First-principles data

low-density amorphous structure of InGaZnO₄ at 5.24 grams per cubic centimetre, In atom (neighbours O at 2.07, 2.10, 2.13, 2.16 and 2.32 Å; nearest metal Zn at 2.97 Å; 4.09 Å from the defect) at an O vacancy holding two H (charge +1; as one H on metal and a hydroxyl; the missing O was bonded to 1 In, 1 Ga and 1 Zn; nearest metals Ga at 1.7 Å, Zn at 2.0 Å, Zn at 2.9 Å, In at 3.0 Å and In at 3.6 Å)
functional: LAK on r2SCAN geometries
remark: a learned potential made the glass
l = 0 component of the spin population in the atom's PAW augmentation sphere: 0.007 electrons
p-orbital spin population in the atom's PAW sphere: 0.002 electrons
nd↑ − nd↓ in the atom's PAW sphere: 0.000 electrons